DFT results

TiMg2GeO6 [R3], +1.6% uniaxial strain parallel to [0001] / rigid-ion Morse (force field) / elastic strain energy: 2.033 meV per atom / uniaxial stress (+ tensile, − compressive): 3.970 GPa
HgPbSeTe [P63mc], (0001)-plane biaxial strain: +2.4%, cell clamped out of plane / PBE+D3(BJ) / elastic strain energy: 6.471 meV per atom / average in-plane stress (tensile positive): 0.881 GPa